{"formula": "Pd2NiGa", "sg": "P4/mmm", "xc": "PBEsol", "wavenumber of the lowest-lying optical phonon at the Brillouin zone centre (negative if imaginary) [cm-1]": 108.3}
{"formula": "In5AlP4As2", "sg": "P3m1", "xc": "MS0", "hole effective mass (harmonic mean over directions) [m₀]": 0.163}
{"formula": "CaMgHg₂Zn₃S₇", "sg": "Cm", "case": "pressure: 2 GPa", "xc": "HSE06", "calculated band gap [eV]": 2.48}
{"formula": "Cu₂SiSe₂Te", "sg": "Imm2", "xc": "PET-OMat-S (machine-learned potential)", "wavenumber of the lowest-lying optical phonon at the Brillouin zone centre (negative if imaginary) [cm-1]": 53.79}
{"formula": "WTa₂S₄Se₂", "sg": "P6̄m2", "xc": "vdW-DF2", "DOS within ~0.2 eV of EF [states/eV per atom]": 0.622}
{"formula": "Zr₃NbMg₂C₂", "sg": "P6̄m2", "xc": "MACE-MPA-0 (machine-learned potential)", "V/N [Å3/atom]": 18.2}
{"formula": "Co4RhNiAl6", "sg": "Imm2", "case": "-0.5% uniaxial strain along [001]", "xc": "PBEsol", "magnetic moment per atom [Bohr magnetons per atom]": 0.06}
{"formula": "SbAl₇As₈", "sg": "Pmm2", "xc": "HSE06", "remark": "doubtful: it includes the strain energy of another functional's geometry", "enthalpy of formation [eV per atom]": -0.45}